| formula | symmetry | case | method | surface energy [J/m2] |
|---|---|---|---|---|
| tantalum diarsenide | C2/m, no. 12 | (110) slab, 9.5 Å thick layer | PBE | 1.33 |
| B2 ruthenium aluminide | - | (110) slab, 8.4 Å thick layer | AM05 | 2.62 |
| zinc-blende cadmium telluride | - | (110) slab, 11.5 Å thick layer | PET-MAD-S 1.6 (machine-learned potential) | 0.29 |
| TiWSi4 (titanium tungsten silicide) | F222, no. 22 | (110) slab, 8.2 Å thick layer | PBE | 2.32 |